DFT results

Ge3N4 (space group P63/m) (β-Si3N4-type structure, in tension along [2-1-10], other stresses relaxed) was studied in r2SCAN, where its volume change (at 1% tensile strain) equals 0.4 %, its volume change (at 2.5% tensile strain) equals 1.0 %, its volume change (at 5% tensile strain) equals 2.1 %, its volume change (at 7.5% tensile strain) equals 3.0 %, its volume change (at 10% tensile strain) equals 4.0 % and its volume change (at 12.5% tensile strain) equals 5.1 %. Within r2SCAN, CdSe (space group P6_3mc, hexagonal) (wurtzite structure, in shear on (0001) along [2-1-10], other stresses relaxed) is found to have a volume change (at 1.4% shear strain) of 0.0 %, a volume change (at 3.5% shear strain) of -0.1 %, a volume change (at 7% shear strain) of -0.2 %, a volume change (at 10.5% shear strain) of -0.5 %, a volume change (at 14% shear strain) of -0.9 % and a volume change (at 17.5% shear strain) of -1.5 %. Ru (space group Fm-3m, cubic) (in compression along [111], other stresses relaxed) was studied in r2SCAN (remark: past the first instability in r2SCAN), where its volume change (at 16% compressive strain) equals -2.7 %. Within r2SCAN, IrSi (space group Pnma, orthorhombic) (MnP-type structure, axes b < a < c, in tension along [010], other stresses relaxed) is found to have a volume change (at 1% tensile strain) of 0.3 %, a volume change (at 2.5% tensile strain) of 0.8 %, a volume change (at 5% tensile strain) of 1.4 %, a volume change (at 7.5% tensile strain) of 2.2 %, a volume change (at 10% tensile strain) of 2.8 % and a volume change (at 12.5% tensile strain) of 3.5 %. Within r2SCAN, CdTe (space group F-43m, cubic) (in uniaxial strain normal to (111), lateral lattice held) is found to have a volume change (at 1.2% tensile strain) of 1.2 %, a volume change (at 3% tensile strain) of 3.0 %, a volume change (at 6% tensile strain) of 6.0 %, a volume change (at 9% tensile strain) of 9.0 %, a volume change (at 12% tensile strain) of 12.0 % and a volume change (at 13.5% tensile strain) of 13.5 %. Within r2SCAN, an ordered alloy with Ti on 1 of 16 Ge sites in Ge (space group Fd-3m) (neutral Ge15Ti cell of symmetry F-43m, in shear on (111) along [11-2], other stresses relaxed) is found to have a volume change (at 21% shear strain) of -1.0 %, a volume change (at 24.5% shear strain) of -1.6 % and a volume change (at 26.2% shear strain) of -2.0 %. An ordered substitutional alloy with Ta occupying 1/16 of the W sites in W (space group Im-3m, cubic) (neutral W15Ta cell of symmetry Pm-3m, in tension along [100], other stresses relaxed) was studied in r2SCAN, where its volume change (at 1% tensile strain) equals 0.5 %, its volume change (at 2.5% tensile strain) equals 1.2 %, its volume change (at 5% tensile strain) equals 2.2 %, its volume change (at 7.5% tensile strain) equals 3.3 %, its volume change (at 10% tensile strain) equals 4.1 % and its volume change (at 12.5% tensile strain) equals 4.8 %. RuSi (space group Pm-3m, cubic) (in shear on (112) along [-1-11], other stresses relaxed) was studied in r2SCAN, where its volume change (at 1.4% shear strain) equals 0.0 %, its volume change (at 3.5% shear strain) equals 0.1 %, its volume change (at 7% shear strain) equals 0.4 %, its volume change (at 10.5% shear strain) equals 0.9 % and its volume change (at 14% shear strain) equals 1.4 %. Within r2SCAN, BaF2 (space group Fm-3m, cubic) (fluorite-type structure, in tension along [100], other stresses relaxed) (remark: past the first instability in r2SCAN) is found to have a volume change (at 32.5% tensile strain) of 17.1 %, a volume change (at 35% tensile strain) of 19.6 %, a volume change (at 37.5% tensile strain) of 22.4 %, a volume change (at 40% tensile strain) of 25.7 %, a volume change (at 42.5% tensile strain) of 29.2 % and a volume change (at 45% tensile strain) of 32.8 %. KTaO3 (space group Pm-3m) (cubic perovskite structure, in tension along [111], other stresses relaxed) was studied in r2SCAN (remark: run without spin, though a magnetic state lies lower at the highest stress; past the first instability in r2SCAN), where its volume change (at 45% tensile strain) equals 27.0 %, its volume change (at 47.5% tensile strain) equals 28.8 %, its volume change (at 50% tensile strain) equals 30.7 %, its volume change (at 52.5% tensile strain) equals 32.6 %, its volume change (at 55% tensile strain) equals 34.4 % and its volume change (at 57.5% tensile strain) equals 35.8 %.